Calculated properties

- Mo3WS4Se4, ultrathin sheet: GGA-PBE (remark: doubtful: it includes the strain energy of another functional's geometry) energy of mixing from WSSe and MoSSe as such sheets -1.693 meV/atom